Simulation summary

* hexagonal GaN, B_Ga-N_i pair, charge +1, spin 1, about Cs symmetry, nucleus: N with 1 N at 1.27 Å and 2 Ga at 1.96 Å, part of the defect, 1.27 Å from the atom with the most spin: r²SCAN on HSE06 geometries (remark: in a test radical the isotropic part was over 25% off the all-electron value) ¹⁴N Fermi contact hyperfine constant 22.2 MHz, ¹⁴N anisotropic hyperfine constant b (A∥ = a + 2b) 12.4 MHz
* beta-Si3N4 (No. 176), V_N-H_i pair, charge -1, spin 1/2, on the N site with 3 Si at a mean 1.74 Å, about C1 symmetry, nucleus: N with 3 Si at 1.73 to 1.77 Å, 1.77 Å from the atom with the most spin: HSE06 hybrid DFT (remark: this charge is never the stable one) ¹⁴N Fermi contact hyperfine constant 36.2 MHz, ¹⁴N anisotropic hyperfine constant b (A∥ = a + 2b) 2.54 MHz, quadrupolar coupling constant C_Q for nitrogen-14 -2.22 MHz, η_Q 0.11, site spin magnetisation (Voronoi-cell integration) 0.065 electrons, s-orbital spin population in the atom's PAW sphere 0.012 electrons
* h-BN, point defect C_N, at the measured lattice, charge 0, spin 1/2, about D3h symmetry, nucleus: N with 3 B at 1.44 to 1.45 Å, 2.54 Å from the atom with the most spin, mean of 6 alike: DD-PBE0 on HSE06 geometries ¹⁴N Fermi contact hyperfine constant 0.53 MHz, ¹⁴N anisotropic hyperfine constant b (A∥ = a + 2b) 1.20 MHz, quadrupolar coupling constant C_Q for nitrogen-14 -0.41 MHz, site spin magnetisation (Voronoi-cell integration) 0.023 electrons
* Si2N2O (Cmc21), Ti on Si's site, charge -2, spin 1, about C1 symmetry, nucleus: N with 2 Si at 1.64 Å and 1 Ti at 2.08 Å, 2.08 Å from the atom with the most spin: r²SCAN on HSE06 geometries (remark: this charge is never the stable one; the ground state is unsure; in a test radical the isotropic part was over 25% off the all-electron value) ¹⁴N Fermi contact hyperfine constant -2.76 MHz, ¹⁴N anisotropic hyperfine constant b (A∥ = a + 2b) 0.24 MHz
* w-AlN, V_Al-H_i pair, charge -1, spin 1/2, about Cs symmetry, nucleus: N with 3 Al at 1.87 Å, with the most spin: HSE06 hybrid DFT ¹⁴N Fermi contact hyperfine constant 26.7 MHz, ¹⁴N anisotropic hyperfine constant b (A∥ = a + 2b) 35.6 MHz, quadrupolar coupling constant C_Q for nitrogen-14 5.21 MHz, η_Q 0.03, site spin magnetisation (Voronoi-cell integration) 0.767 electrons, s-orbital spin population in the atom's PAW sphere 0.019 electrons